According to MACE-MPA-0 (machine-learned potential), Mg₄GeSiO₈ [P3m1, No. 156] has a shear modulus (Hill average) of 57.23 GPa, a Young's modulus (Hill average) of 145.8 GPa, an elastic constant C11 of 153.3 GPa, an elastic constant C12 of 73.49 GPa, an elastic constant C13 of 58.09 GPa and an elastic constant C33 of 311.9 GPa.

According to GFN1-xTB (tight binding), Sn3SiGe4 [P-43m] has a shear modulus (Hill average) of 24.20 GPa, a Young's modulus (Hill average) of 64.96 GPa, an energy of mixing from SiGe and SnGe in the F-43m structure of -22.81 meV/atom, a Poisson's ratio (Hill average) of 0.342, a Vickers hardness (empirical estimate) of 3.654 GPa and a longitudinal speed of sound in a polycrystal of 4.384 km/s.

According to PET-OMat-S (machine-learned potential), RuCoSi2 [P21] has a shear modulus (Hill average) of 94.81 GPa, a Young's modulus (Hill average) of 246.3 GPa, a Poisson's ratio (Hill average) of 0.299, a longitudinal speed of sound in a polycrystal of 6.682 km/s, a transverse speed of sound in a polycrystal of 3.580 km/s and an elastic Debye temperature of 518.0 K.

According to PET-OMat-S (machine-learned potential), Hf₂MoWFe₈ [P3m1, No. 156] has a shear modulus (Hill average) of 63.77 GPa, a Young's modulus (Hill average) of 165.9 GPa, a highest zone-centre vibration of the computed cell of 342.1 cm⁻¹ and an energy of mixing from HfWFe4 and HfMoFe4 in the P63mc structure of -0.097 meV/atom.

According to PET-MAD-S 1.6 (machine-learned potential), Sb₂GaAl₂As₅ [Cm, No. 8] has a shear modulus (Hill average) of 20.66 GPa, a Young's modulus (Hill average) of 53.95 GPa and a highest zone-centre vibration of the computed cell of 363.4 cm⁻¹.

At the PET-OMAD-S (machine-learned potential) level, LaMg₂In₉ [P3̄m1, No. 164] shows a shear modulus (Hill average) of 6.98 GPa, a Young's modulus (Hill average) of 19.89 GPa, a highest zone-centre vibration of the computed cell of 156.8 cm⁻¹, an energy of mixing from LaIn3 and MgIn3 in the Pm-3m structure of 21.71 meV/atom, a Poisson's ratio (Hill average) of 0.424 and a longitudinal speed of sound in a polycrystal of 2.780 km/s.

According to PBEsol, In₂ScAlO₆ [R3, No. 146] has a shear modulus (Hill average) of 85.88 GPa, a Young's modulus (Hill average) of 222.5 GPa, an elastic constant C11 of 330.7 GPa, an elastic constant C12 of 153.2 GPa, an elastic constant C13 of 110.9 GPa and an elastic constant C33 of 247.7 GPa.

At the PBE level, Ga₃PAsSb [P3m1, No. 156] (remark: doubtful) shows a shear modulus (Hill average) of 35.58 GPa, a Young's modulus (Hill average) of 88.39 GPa, an elastic constant C11 of 106.7 GPa, an elastic constant C12 of 35.26 GPa, an elastic constant C13 of 26.67 GPa and an elastic constant C33 of 123.8 GPa.